DFT results

Compound  Symmetry  System  Functional  Work function [eV]
tetragonal BaPdAlSi₂  I4̄m2, tetragonal  (1 0 0) surface plane, thickness t = 6.4 Å  PBEsol  3.71
ordered NbW$_{0.8}$Mo$_{0.2}$ (1 0 1)  P4/mmm  slab thickness = 9.4 Å  HSE06  3.88
PtZn$_{3}$ (1 0 0)  I4/mmm  slab thickness = 7.6 Å  HSE06  4.19
Pd$_{4}$Te (1 0 1)  P-42$_{1}$c  slab thickness = 7.9 Å  r2SCAN+SOC  4.40